Simulation summary

Compound & Space group & Case & Theory & Result \\
\hline
tetragonal InCu$_{2}$La$_{2}$ & P4/mbm & relaxed using the r2SCAN functional & hybrid DFT (HSE06) & ballistic conductance per area (across the (001) plane) 0.441 ×10¹⁵ S/m²; ballistic conductance per area (across the (100) plane) 0.335 ×10¹⁵ S/m²; ballistic conductance per area (across the (110) plane) 0.327 ×10¹⁵ S/m²; ballistic conductance per area (across the (101) plane) 0.441 ×10¹⁵ S/m²; ballistic conductance per area (across the (111) plane) 0.435 ×10¹⁵ S/m² \\
niobium indium carbide MAX phase & P6$_{3}$/mmc & relaxed using the r2SCAN functional & LAK & ballistic conductance per area (across the (0001) plane) 0.365 ×10¹⁵ S/m²; ballistic conductance per area (across the (10-10) plane) 0.556 ×10¹⁵ S/m²; ballistic conductance per area (across the (11-20) plane) 0.548 ×10¹⁵ S/m²; ballistic conductance per area (across the (10-11) plane) 0.552 ×10¹⁵ S/m² \\